transition-state theory on optB88-vdW//r2SCAN+rVV10 predicts that the reaction Si2H6 → SiH2(SiH3)* + H* on amorphous HfO2 with 6.7 OH per 100 Å² of surface (10 Pa gas pressure, 1.19 nm² cell) (remark: r2SCAN+rVV10 missed its lab check on sticking probabilities; a lower path may exist; one patch of a glass that a learned potential made; other bonds change too; the product can fall back, so it assumes a further step that takes 1 s; the saddle may be that of another motion; with estimated vibrations) has a log₁₀ of the net reaction rate per surface site (s⁻¹) at 150 °C, side reactions ignored of -13.1, a log₁₀ of the net reaction rate per surface site (s⁻¹) at 250 °C, side reactions ignored of -13.2, a log₁₀ of the net reaction rate per surface site (s⁻¹) at 350 °C, side reactions ignored of -13.2 and a log₁₀ of the net reaction rate per surface site (s⁻¹) at 450 °C, side reactions ignored of -13.3.